First-principles data

LAK on r²SCAN geometries gives an O atom (bonded to 2 In and 2 Ga; 3.85 Å from the defect) at an O vacancy holding two H (charge 0; as two H on metals; the missing O was bonded to 1 In and 2 Ga; nearest metals Ga at 2.0 Å, In at 2.0 Å, Ga at 2.4 Å, Ga at 3.0 Å and Ga at 3.2 Å) in amorphous In-Ga-O with In:Ga = 1:5 (remark: such values missed their lab check; a learned potential made the glass) a C_Q (e²qQ/h) of ¹⁷O of -2.10 MHz. DFT-PBEsol gives the band of the rock of NH2 bonded to Si (the lower in wavenumber of 2 such; 2 modes per cell) at the reacting site after the step N-H* + HfCl4 → N-HfCl3* + HCl on β-Si3N4(10-10) with 4.5 NH2/nm² and 4.5 NH/nm² (A_cell = 1.3 nm²) (remark: not checked against measurements; the product may have lower forms; less sure, as it couples to atoms that were held; rough, from few k-points) an infrared intensity per cell, sum of the two in-plane polarizations of 88 km/mol.